Computed values

When an O atom (bonded to 1 In, 1 Ga and 2 Zn at 1.88 to 2.29 Å) in a-InGaZnO4 cooled at a rate of 3 × 10¹² K/s (defect-free, melt-quenched sample 3) is calculated with r²SCAN (remark: such values missed their lab check; a learned potential made the glass), the electric quadrupole coupling constant C_Q of the O-17 nucleus is 3.70 MHz and the EFG tensor asymmetry is 0.49.
When interstitial O in α-quartz SiO2 in P3221 (charge 0, C1 symmetry) is calculated with r²SCAN, the d(O–O) at the defect is 1.476 Å and the total magnetic moment (spin contribution) is 0 μB.